First-principles data

According to r²SCAN+U, K<sub>2</sub>PuBr<sub>2</sub>Cl<sub>4</sub> [C2/m] has a formation energy of -2.1 eV/atom.

According to r²SCAN+rVV10, C<sub>24</sub>H<sub>40</sub>O<sub>2</sub> [P-1] has a formation energy of -0.1 eV/atom.

At the r²SCAN+rVV10 level, SnO [Pbcm] shows a formation energy of -1.4 eV/atom. In the lab, SnO (P4/nmm) shows a formation enthalpy of -285.8 kJ/mol (298 K).

At the r²SCAN level, MgPd2Sb [P63/mmc] shows a formation energy of -0.6 eV/atom.

At the r²SCAN+rVV10 level, ordered USe₁.₅S₀.₅ [C2/m] shows a formation energy of -1.6 eV/atom.

At the r²SCAN+rVV10 level, Ba4PbBr3 [I4/mmm] shows a formation energy of -1.7 eV/atom.

At the r²SCAN level, GdIn3S6 [P21/m] shows a formation energy of -1.1 eV/atom.

At the r²SCAN+rVV10 level, Fr<sub>2</sub>HfSe<sub>3</sub> [Cmcm] shows a formation energy of -1.6 eV/atom.

According to r²SCAN, ordered Zr<sub>0.25</sub>Ti<sub>0.75</sub>Sb [R3] has a formation energy of -0.6 eV/atom.

According to r²SCAN, NaCuZrTeSe<sub>2</sub> [Cmcm] has a formation energy of -1.1 eV/atom.

According to r²SCAN, NiAuIn4 [P4/mmm] has a formation energy of -0.3 eV/atom.

According to r²SCAN, Co<sub>3</sub>Rh [Pm-3m] has a formation energy of 0.0 eV/atom.

According to r²SCAN, In<sub>3</sub>Ga<sub>4</sub>Ge<sub>2</sub> [P-62m] has a formation energy of 0.1 eV/atom.

At the r²SCAN level, Ba<sub>3</sub>Pt<sub>2</sub>Sn<sub>3</sub> [Cmcm] shows a formation energy of -0.8 eV/atom.

According to r²SCAN, Sr<sub>2</sub>RhCu<sub>6</sub>Zn [C2/m] has a formation energy of -0.1 eV/atom.

According to r²SCAN, Ti<sub>2</sub>CrRh [P4/mmm] has a formation energy of -0.5 eV/atom.

According to r²SCAN, La<sub>2</sub>GeO<sub>4</sub>Se [Pbcm] has a formation energy of -2.9 eV/atom.

According to r²SCAN, YAg<sub>3</sub>Zn<sub>8</sub> [P3m1] has a formation energy of -0.1 eV/atom.

At the r²SCAN level, LaGeSi [Imma] shows a formation energy of -0.7 eV/atom.

According to r²SCAN+rVV10, Fr<sub>2</sub>Mg<sub>3</sub>S<sub>4</sub> [Ibam] has a formation energy of -1.6 eV/atom.

According to r²SCAN, Mg<sub>6</sub>Ni<sub>2</sub>In [Immm] has a formation energy of -0.1 eV/atom.

At the r²SCAN level, Ce<sub>3</sub>PuO<sub>8</sub> [R-3m] shows a formation energy of -3.7 eV/atom.

According to r²SCAN+rVV10, SnSiP [Cmcm] has a formation energy of 0.0 eV/atom.

At the r²SCAN+rVV10 level, KAgPuS3 [P21/m] shows a formation energy of -1.4 eV/atom.

According to r²SCAN, NaCu<sub>2</sub>U<sub>2</sub>S<sub>6</sub> [P-1] has a formation energy of -1.3 eV/atom.

At the r²SCAN+rVV10 level, C<sub>12</sub>H<sub>10</sub>N<sub>2</sub>NiO<sub>4</sub> [C2/c] shows a formation energy of -0.3 eV/atom.

According to r²SCAN, Zr<sub>2</sub>CuP [Amm2] has a formation energy of -0.9 eV/atom.

At the r²SCAN level, La<sub>3</sub>Zn<sub>2</sub>Sn [P-3m1] shows a formation energy of -0.5 eV/atom.

At the r²SCAN level, La<sub>4</sub>YSn<sub>3</sub> [I4/mcm] shows a formation energy of -0.8 eV/atom.

At the r²SCAN level, Ca<sub>3</sub>H<sub>5</sub>Br [Cmcm] shows a formation energy of -0.9 eV/atom.

At the r²SCAN+U level, Ba<sub>3</sub>Fe<sub>2</sub>PdO<sub>9</sub> [P-3m1] shows a formation energy of -2.0 eV/atom.

At the r²SCAN level, Gd<sub>3</sub>Si<sub>2</sub>S<sub>8</sub>Br [C2/c] shows a formation energy of -1.7 eV/atom.